Within ωB97M-V//ωB97X-D3(BJ), gaseous RuOCl3⁻ (singlet, anion of: trichlorooxoruthenium) is found to have an electronic energy of the triplet relative to the singlet of 0.56 eV.
Within scalar-relativistic PBE0, a free pair of neutral palladium and iridium atoms (lowest electronic state found, relative to the separated-atom limit) (remark: not checked against measurements) is found to have an interaction energy (0.9 Å apart) of 418.0 eV and an interaction energy (1 Å apart) of 252.7 eV.
Within r2SCAN+rVV10, an isolated slab with 4 metal-atom layers built from bulk ferroelectric Pca21 ZrO2 in the (100) orientation (polar axis along c, clean surfaces) (remark: not checked against measurements; it may have no barrier to the lower form; only metastable) is found to have a polar displacement in the film's middle as a share of the bulk's (along the bulk's direction) of 66 %, a polar displacement of the cations relative to the anions in the film's middle (in-plane magnitude) of 0.197 Å and a polar displacement of the cations relative to the anions in the film's middle (out-of-plane magnitude) of 0.019 Å.
gaseous ZrCp2Cl2 (name: dichlorobis(cyclopentadienyl)zirconium) was studied in r2SCAN-D4//ωB97X-D3(BJ) (remark: not checked against measurements), where its vertical ionization energy equals 8.24 eV, its adiabatic ionization energy equals 8.03 eV, its vertical electron affinity equals 0.47 eV, its adiabatic electron affinity equals 0.95 eV and its anion vertical detachment energy equals 1.15 eV.
Within LC-ωPBE-D3(BJ)/SMD//B3LYP-D4, the wet-etch step in which H2PO4⁻(aq) cleaves the Zn-O bond of Zn(OH)(H2O)2-OZn(OH)(H2O)2 (a cluster standing in for IGZO, ITO or another oxide of In, Ga, Zn or Sn) (alternative path (not the lowest found) with the incoming ligand adding to the metal first, 3 extra explicit waters, 1 M etchant) (remark: this method missed its lab check; the metal has fewer neighbors than in many solids, so may react far more easily than its film; the metal may hold too few waters; ωB97M-V's barriers on metals are below measured ones; forms with a further bridge, which can be much lower, were left out) is found to have a Gibbs energy barrier at 25 °C (largest rise from the reactants or any minimum reached first) of 27.4 kJ/mol.
O(i) in α-Al2O3 (No. 167) (total magnetic moment 1 μB for q = +1 and 0 μB for q = 0) was studied in DD-r2SCAN (remark: such values missed their lab check), where its emission width at 0 K (electron capture at charge +1) equals 0.51 eV.
An O atom (bonded to 2 In, 1 Ga and 1 Zn; to 1 In, 1 Ga and 1 Zn without the defect; 2.69 Å from the defect) at an O vacancy holding two H (charge 0; as two H on metals; the missing O was bonded to 1 In, 1 Ga and 2 Zn; nearest metals Zn at 2.0 Å, Zn at 2.0 Å, Ga at 2.5 Å, In at 2.8 Å and Zn at 3.1 Å) in amorphous In-Ga-Zn oxide (In:Ga:Zn = 2:1:2) was studied in HSE06 on r2SCAN geometries (remark: such values missed their lab check; a learned potential made the glass; includes a lasting rearrangement of the glass), where its quadrupole coupling C_Q of ¹⁷O equals -3.73 MHz.
Within HSE, B on O's site in monoclinic HfO2 (P21/c) (on the 4e site with 3 Hf + 1 O neighbours at a mean 2.19 Å, with the pure elements as reservoirs) (remark: not checked against measurements) is found to have a formation energy with Fermi level at valence band top (charge +3) of -2.62 eV, a formation energy with Fermi level at valence band top (charge +1) of 4.75 eV, a formation energy with Fermi level at valence band top (charge 0) of 9.25 eV, a formation energy with Fermi level at valence band top (charge -1) of 13.77 eV and a formation energy with Fermi level at valence band top (charge -3) of 23.42 eV.
Within rev-vdW-DF2//r2SCAN+rVV10, the reaction Hf(NMe2)4 → C8H23HfN4* + H* (by C-H scission; Hf(NMe2)4 = tetrakis(dimethylamido)hafnium) at a full inhibitor layer of 1,3-dimethylimidazol-2-ylidene (bound by IMe → C5H7N2* + ½ H2; 3.8 per nm²) on bare (0001) face of ruthenium (1.57 nm² supercell) (remark: not checked against measurements; a product has no bond to the surface, and might desorb) is found to have a reaction energy (from the separated reactants to the adsorbed products) of 0.72 eV.
Within optB88-vdW//rev-vdW-DF2, the surface step CH2CHC(C)O* + O* → CHCHC(C)O* + OH* on the (321) face of molybdenum (remark: the same calculation in rev-vdW-DF2 missed its lab check) is found to have an activation barrier from the separately adsorbed reactants of 1.35 eV.
Within DD-r2SCAN, Se(N) in beta-Si3N4 (N site in a shell of 3 Si, mean radius 1.74 Å, charge states +1 and 0 with net moments of 0 μB and 1 μB respectively, the 0 state being metastable) (remark: one charge is never the lowest (negative U)) is found to have a mass-weighted displacement ΔQ between the charge states (+1/0) of 2.06 amu^½ Å and a largest displacement of an atom between the charge states (+1/0) of 0.21 Å.
gaseous Y(SiH3)Cl2⁺ (doublet, cation of: dichloro(silyl)yttrium) was studied in ωB97X-D3(BJ), where its Hirshfeld charge on the Y atom equals 1.05 e, its Hirshfeld charge on the silyl ligand equals 0.32 e, its Hirshfeld charge on each Cl atom equals -0.19 e, its Hirshfeld spin population on the Y atom equals 0.28, its Hirshfeld spin population on the silyl ligand equals 0.71 and its Hirshfeld spin population on each Cl atom equals 0.01.
the reaction Ta(N(CH3)2)2N* + H* → Ta(N(CH3)2)N* + HN(CH3)2* on N-terminated ε-TaN(10-11) was studied in optB88-vdW//rev-vdW-DF2 (remark: this method puts whole depositions too far uphill), where its reaction energy (each species adsorbed separately) equals 1.33 eV.
HCOOH* dissociation to COOH* + H* at the (211) surface of rhodium was studied in rev-vdW-DF2, where its C-H distance in the transition state (breaking bond) equals 1.37 Å, its magnitude of the transition state's imaginary frequency (rigid slab) equals 316 cm-1, its net Bader charge on the adsorbate in the transition state equals -0.25 e and its zero-point correction to the forward barrier equals -0.11 eV.
C(i) in Ge was studied in DD-RSH-CAM (remark: an unsure finite-size correction; a lower state may be missing; spin-orbit coupling matters here, and is left out; a charge may not be stable; this method missed its lab check), where its transition level above valence band (+1/0) equals 0.27 eV, its transition level below conduction band (+1/0) equals 0.44 eV, its transition level above valence band (0/-1) equals 0.41 eV and its transition level below conduction band (0/-1) equals 0.31 eV.
Mn(In) in InP was studied in r2SCAN+rVV10 with HSE06 band edges (remark: less sure for a partly filled d or f shell; this method missed its lab check), where its transition level above valence band (0/-1) equals 0.26 eV and its transition level below conduction band (0/-1) equals 1.16 eV. Experiment gives InP (F-43m) a defect level above the valence band of 0.22 eV (for Mn, acceptor (-/0), substitutional on cation site) and a defect level above the valence band of 0.27 eV (for Mn, acceptor).
Within scalar-relativistic MP2, a free pair of neutral scandium and copper atoms (head-on impact, CM-frame energies, lowest electronic state obtained) (remark: not checked against measurements) is found to have a distance of closest approach (at 1 eV) of 1.813 Å, a distance of closest approach (at 3 eV) of 1.665 Å, a distance of closest approach (at 300 eV) of 0.709 Å, a distance of closest approach (at 1000 eV) of 0.514 Å and a distance of closest approach (at 3000 eV) of 0.349 Å.
Within ωB97M-V/SMD//B3LYP-D4, the first transition state in the aqueous cleavage of the Si-C bond of Si(OH)3-CH2SiH3 (a cluster model of SiC or SiCO) by NH2O⁻ (3 further explicit waters, etchant at 1 mol/L, associative path; at this point: Si-O forms) is found to have a Si-C Wiberg bond order (bond to the leaving group) of 0.74, an intrinsic atomic orbital charge on the central Si of 1.78 e, an intrinsic atomic orbital charge on the leaving C of -1.11 e and a Si-O Wiberg bond order (forming bond) of 0.22.
atomic C adsorbed on Si-terminated C49-TiSi2(021) (axes a < c < b) was studied in rev-vdW-DF2, where its net Bader charge on the adsorbate equals -2.25 e, its work function change on adsorption (one adsorbate per 1.36 nm²) equals -0.06 eV and its highest harmonic wavenumber of the adsorbate equals 910 cm-1.
Re single atom on pristine 1H-phase WSe2 monolayer, free-standing was studied in RPBE on r2SCAN+rVV10 geometries (remark: the same calculation in r2SCAN+rVV10 missed its lab check; a second code binds it more weakly; a lower state that displaces an atom of the sheet isn't counted), where its binding energy (at its deepest site, against the free atom, positive if bound) equals 0.76 eV.
Within DD-RSH-CAM, Cr(Zn) in rhombohedral ZnInGaO4 (No. 160) is found to have a distance from the Cr atom to its nearest neighbour, O (charge +4) of 1.61 Å, a displacement of the Cr atom from the lattice site (charge +4) of 0.19 Å, a distance from the Cr atom to its nearest neighbour, O (charge +3) of 1.65 Å, a displacement of the Cr atom from the lattice site (charge +3) of 0.03 Å, a distance from the Cr atom to its nearest neighbour, O (charge +2) of 1.78 Å and a displacement of the Cr atom from the lattice site (charge +2) of 0.14 Å.
polar orthorhombic HfO2 (space group 29) with a cation-site Sn fraction of 3.12% (fully relaxed, one Hf31SnO64 special quasirandom structure (SQS), single-domain, x_1 along the long axis and x_3 along P, with P referenced to fluorite) was studied in DFT-LDA (remark: not checked against measurements), where its elastic constant C44 equals 96 GPa, its elastic constant C55 equals 100 GPa and its elastic constant C66 equals 143 GPa.
4H-SiC (P63mc) with Bi on 2.78% of the C sites (1.3×10²¹ cm⁻³) (periodic array of neutral dopants, site beside 4 Si (hexagonal), at the undoped r2SCAN lattice, site symmetry 3m, no spin-orbit coupling) was studied in HSE06 on r2SCAN geometries (remark: not checked against measurements; another form is close in energy, and other methods may prefer it; dopant states pin the Fermi level, so the carrier count is an estimate), where its shift of the conduction band edge on doping (aligned at the host's cores) equals -0.221 eV, its spectral weight kept by the conduction band edge equals 88 %, its share of the conduction band edge on Bi equals 4.9 % and its spin splitting of the conduction band edge (minority minus majority) equals 0.084 eV.
Within harmonic transition-state theory on rev-vdW-DF2, the reaction SiH3SiH2* → SiH3* + SiH2* on Si-terminated hexagonal MoSi2(10-11) (remark: this method missed its lab check on barriers; a bond is so stretched that an adsorbate may be little more than its pieces; further bonds break past the saddle) is found to have a log10 of the forward rate constant in s⁻¹ (200 °C) of 11.2, a log10 of the forward rate constant in s⁻¹ (300 °C) of 11.7 and a log10 of the forward rate constant in s⁻¹ (400 °C) of 12.1.
wz-Al0.75Sc0.25N:Zn,Zr with 8.33% Zn and 8.33% Zr as percentages of all cation sites (no applied stress, one SQS realization with cell contents Al28Sc12Zr4Zn4N48, uniformly poled (one domain)) was studied in r2SCAN+rVV10 (remark: not checked against measurements), where its piezoelectric constant e33 equals 2.60 C/m², its piezoelectric constant e31 equals -0.72 C/m², its piezoelectric constant e15 equals -0.29 C/m² and its piezoelectric constant e31,f of a clamped film equals -2.39 C/m².
wz-GaN:Zn,Ta with 16.7% Zn and 8.33% Ta as percentages of all cation sites (cell and ions relaxed to zero stress, single Ga36Zn8Ta4N48 SQS cell) was studied in DFT-LDA (remark: not checked against measurements), where its electromechanical coupling kt² equals 2.4 %.
Within r2SCAN-D4//ωB97X-D3(BJ), the gas-phase dissociative ionization e⁻ + SiHMeCl → SiHCl + CH3⁺ + 2 e⁻ (remark: not checked against measurements) is found to have a thermochemical threshold energy at 0 K of 12.74 eV.
Within binary-encounter-Bethe (BEB) theory on Hartree-Fock orbitals with an ωB97M-V threshold, gaseous SnMe2(NMe2) (name: (dimethylamido)dimethyltin) (remark: not checked against measurements) is found to have a peak total electron-impact ionization cross section of 18.0 Å² and an electron energy at the peak of the ionization cross section of 70 eV.
the reactant complex of the gas-phase reaction HfI4 + cyclo[NHSiH2NHSiH2] → Hf(cyclo[NSiH2NHSiH2])I3 + HI (singlet; second reactant: a molecular model of a silazane ring of two Si; surface modeled: silicon nitride) was studied in ωB97X-D3(BJ), where its Hf-I distance (bond that the reaction breaks) equals 2.70 Å, its Hf-I Mayer bond order (bond that the reaction breaks) equals 1.09, its H-N distance (bond that the reaction breaks) equals 1.02 Å, its H-N Mayer bond order (bond that the reaction breaks) equals 0.89, its Hf-N distance (bond that the reaction forms) equals 2.31 Å and its Hf-N Mayer bond order (bond that the reaction forms) equals 0.44.
octafluorocyclobutane adsorbed on α-cristobalite SiO2(101) with 4.9 Si-CH3 per nm² (adsorbed without dissociation, 0.61/nm²) was studied in r2SCAN+rVV10 (remark: not checked against measurements), where its adsorption energy (negative if bound) equals -0.33 eV.
Within LAK on r2SCAN geometries, an O atom (bonded to 3 In; 3.58 Å from the defect) at interstitial H (charge -1; as a hydroxyl; nearest metals Zn at 2.7 Å, In at 2.8 Å, In at 2.8 Å, In at 2.8 Å and Zn at 2.9 Å) in In-Ga-Zn oxide (amorphous, 5:1:3 metal atomic ratio) (remark: such values missed their lab check; a learned potential made the glass; it may ionize in a larger cell; metals trap two of the electrons, and in HSE06 such forms are almost never as stable as charge +1; includes a lasting rearrangement of the glass) is found to have a quadrupole coupling C_Q of ¹⁷O of 4.31 MHz.
Within transition-state theory on rev-vdW-DF2//r2SCAN+rVV10, the reaction Ru(PhEt)(Et-chd) → C16H21Ru* + H* (by C-H scission; Ru(PhEt)(Et-chd) = (1-ethyl-1,4-cyclohexadiene)(ethylbenzene)ruthenium) on bare (111) face of platinum (1.07 nm² slab cell, gas phase at 10 Pa) (remark: this method missed its lab check on sticking probabilities; assumes that the H is carried off; crowded by its periodic images; its electronic state is in doubt; the adsorbed molecule has a nearly broken bond; with estimated vibrations) is found to have a log10 of the net rate per site in s⁻¹, ignoring competing reactions (150 °C) of 2.4, a log10 of the net rate per site in s⁻¹, ignoring competing reactions (250 °C) of 4.0, a log10 of the net rate per site in s⁻¹, ignoring competing reactions (350 °C) of 4.1 and a log10 of the net rate per site in s⁻¹, ignoring competing reactions (450 °C) of 4.0.